DFT results

Compound & Symmetry & Case & Theory & Remark & Result \\
\hline
B4SbP3 & P-43m & +3% biaxial strain in the (110) plane & PBE & - & hole eff. mass (directional harmonic avg.) 0.309 m₀; strain energy per atom 25.06 meV per atom; mean in-plane stress σ$_∥$ (positive = tensile) 9.689 GPa \\
ordered In$_{0.5}$Ga$_{0.5}$S & R3m, #160 & - & optB88-vdW & without LO-TO splitting & highest optical phonon frequency at Γ 315 cm⁻¹ \\